{"formula": "Ta2PdS6", "sg": "C2/m", "case": "Pd vacancy", "xc": "r2SCAN+rVV10 with HSE06 band edges", "remark": "further charges may be stable", "(+2/0) CTL above the VBM [eV]": 0.10, "(+2/0) CTL below the CBM [eV]": 0.21, "(0/−2) CTL above the VBM [eV]": 0.29, "(0/−2) CTL below the CBM [eV]": 0.01}
{"formula": "La2MgCu2", "sg": "P4/mbm", "case": "(100) surface, ending in Mg over Cu and, on the other side, ending in Cu over La", "xc": "r²SCAN", "mean surface energy γ [J m-2]": 1.03, "mean surface stress (f_xx + f_yy)/2 (tension positive) [N/m]": 0.4}
{"formula": "Ca2Ge7O16", "sg": "P-4b2, No. 117", "case": "V_Ca", "xc": "r2SCAN with HSE06 band edges", "remark": "further charges may be stable", "zero-phonon transition energy for electron capture by the q = -1 defect [eV]": 3.04, "lattice relaxation energy for electron capture by the -1 charge state [eV]": 1.34, "⟨ħω⟩ (e⁻ capture, initial q = -1) [meV]": 62, "HR factor S, lower limit (e⁻ capture, charge state -1)": 21.7, "classical barrier for electron capture by multiphonon emission at a center of charge -1 [eV]": 0.54, "photoluminescence peak energy for radiative recombination of a conduction-band electron with the defect in charge state -1 [eV]": 1.70}
{"formula": "ordered Cd0.5Zn0.5S", "sg": "Pna21, No. 33", "case": "Zn_Cd, growth conditions most conducive to defect formation", "xc": "r2SCAN with HSE06 band edges", "ΔE_f(q = +2) with the Fermi energy at the VBM [eV]": 0.73, "ΔE_f(q = 0) with the Fermi energy at the VBM [eV]": 0.10}
{"formula": "L12 scandium trialuminide", "case": "isolated Bi solute atom", "xc": "r²SCAN", "remark": "it replaces Al; with a chemical potential of -0.33 eV for the replaced atom", "solution enthalpy referenced to the pure solute element [eV]": 1.44}
{"formula": "Sr0.875Ca0.125V3O7", "sg": "Pnma", "case": "random alloy", "xc": "HSE06", "theoretical band gap E_g [eV]": 3.74}
{"formula": "cubic perovskite CsCaF3", "sg": "Pm-3m", "case": "Y on Ca's site, in the growth that favours it most", "xc": "r2SCAN with HSE06 band edges", "remark": "further charges may be stable", "ΔH_f (E_F = E_VBM + E_g/2) [eV]": -2.61}
{"formula": "α-quartz silicon dioxide", "sg": "P3221, No. 154", "case": "S_O–Cu_i complex", "xc": "HSE06", "remark": "the host may rearrange around S_O–Cu_i(-1)", "total magnetization for charge state q = -1 [μB]": 0}
{"formula": "orthorhombic yttrium trifluoride", "sg": "Pnma, No. 62", "case": "F_i", "xc": "r2SCAN with HSE06 band edges", "zero-phonon transition energy for electron capture by the q = 0 defect [eV]": 7.36, "lattice relaxation energy for electron capture by the 0 charge state [eV]": 2.48, "photoluminescence peak energy for radiative recombination of a conduction-band electron with the defect in charge state 0 [eV]": 4.88, "luminescence band width at 300 K for capture of an electron by the defect with charge 0 [eV]": 0.98}
{"formula": "HgAg2SiS4(110)", "sg": "I-42m, No. 121", "case": "top layer half a plane of Ag, then S", "xc": "r²SCAN", "surface energy γ [J m-2]": 0.38}
{"formula": "FeHfSi2(010)", "sg": "Immm, No. 71", "case": "top layer HfSi3 (out of HfSi4), then Si and, on the other side, top layer Si (out of HfSi4), then Si", "xc": "r²SCAN", "mean surface energy γ [J m-2]": 2.11, "mean surface stress (f_xx + f_yy)/2 (tension positive) [N/m]": 2.8}
{"formula": "BeMgTe2(101)", "sg": "I-42d, No. 122", "case": "top layer half a plane of Te, then Be, from the bulk band edges", "xc": "r2SCAN+rVV10", "valence band maximum below the vacuum level [eV]": 6.36}